Simulation summary

HSE06+SOC predicts that conduction-band electrons in PdCaBa$_3$O$_6$ (No. 167) (remark: The electrons are so heavy that they may hop rather than move in bands, which the calculation assumes) has a Seebeck coefficient (1e+18 cm⁻³ doping, 300 K) of -758 μV K⁻¹, a Seebeck coefficient (1e+19 cm⁻³ doping, 300 K) of -559 μV K⁻¹, a Seebeck coefficient (1e+20 cm⁻³ doping, 300 K) of -362 μV K⁻¹ and a Seebeck coefficient (1e+21 cm⁻³ doping, 300 K) of -171 μV K⁻¹.
HSE06+SOC predicts that free holes in rutile GeO$_2$ has a Seebeck coefficient (1e+18 cm⁻³ doping, 300 K) of 529 μV K⁻¹, a Seebeck coefficient (1e+19 cm⁻³ doping, 300 K) of 333 μV K⁻¹, a Seebeck coefficient (1e+20 cm⁻³ doping, 300 K) of 152 μV K⁻¹ and a Seebeck coefficient (1e+21 cm⁻³ doping, 300 K) of 45 μV K⁻¹.
r2SCAN+SOC predicts that holes in Zr(HPO3)2 (P-3) has a Seebeck coefficient (1e+18 cm⁻³ doping, 300 K) of 669 μV K⁻¹, a Seebeck coefficient (1e+19 cm⁻³ doping, 300 K) of 470 μV K⁻¹, a Seebeck coefficient (1e+20 cm⁻³ doping, 300 K) of 274 μV K⁻¹ and a Seebeck coefficient (1e+21 cm⁻³ doping, 300 K) of 94 μV K⁻¹.
r2SCAN+SOC gives conduction-band electrons in HoHO (No. 216) a Seebeck coefficient (1e+18 cm⁻³ doping, 300 K) of -600 μV K⁻¹, a Seebeck coefficient (1e+19 cm⁻³ doping, 300 K) of -402 μV K⁻¹, a Seebeck coefficient (1e+20 cm⁻³ doping, 300 K) of -212 μV K⁻¹ and a Seebeck coefficient (1e+21 cm⁻³ doping, 300 K) of -74 μV K⁻¹.